Crystal	Space group	Case	Theory	Minimum Ag–Ag nearest-neighbor distance [Å]	Smallest separation between any silver atom and its nearest titanium neighbour [Å]	Smallest separation between any silver atom and its nearest silicon neighbour [Å]	Minimum Ti–Ti nearest-neighbor distance [Å]	Smallest separation between any titanium atom and its nearest silicon neighbour [Å]	Minimum Si–Si nearest-neighbor distance [Å]
TiSi2	Fddd, orthorhombic	silver atoms randomly occupying titanium lattice sites, 19% of Ti sites, equivalent to 6.2 per 100 total lattice sites	PBEsol	3.00	3.02	2.50	3.12	2.45	2.40